Computed values

When a (001) surface slab of Rh3Zr2Hf (about 15 Å thick, orientation given in the ordered crystal's axes, with iridium in place of the outermost rhodium) is calculated with DFT (r2SCAN), the work function is 3.81 eV.

When a (10-10)-oriented surface of trigonal AlInPd4La2 [P-3m1] (3.9 Å thin film) is calculated with DFT (r2SCAN) (remark: doubtful), the work function is 3.09 eV.

We ran DFT (r2SCAN) on the (11-20) surface of YTaN2 [P63/mmc] (4.7 Å film) and found that its work function is 3.28 eV.

When a (101)-oriented surface of tetragonal Fe3Ta2La [P4/mmm] (11.6 Å thin film) is calculated with BEEF-vdW, the work function is 3.77 eV.